[SevenNet-l3i5 (machine-learned potential)] Nb2CO (No. 166), uniaxial [1-100] strain of -1%: strain energy = 0.589 meV/atom, axial stress under uniaxial loading (tensile positive) = -1.895 GPa
[PET-OMAD-S (machine-learned potential)] TiHfN (No. 65), uniaxial [010] strain of -2%: strain energy = 5.786 meV/atom, axial stress under uniaxial loading (tensile positive) = -6.838 GPa
[MACE-MPA-0 (machine-learned potential)] NbTaSe5 (No. 8), uniaxial strain ∥ [001]: +3%, transverse dimensions constant: strain energy = 1.581 meV/atom, axial stress under uniaxial loading (tensile positive) = 0.458 GPa
[PBEsol] AlAg (No. 59), (010) biaxial strain, ε = +2.4% (remark: doubtful: it includes the strain energy of another functional's geometry): strain energy = 11.41 meV/atom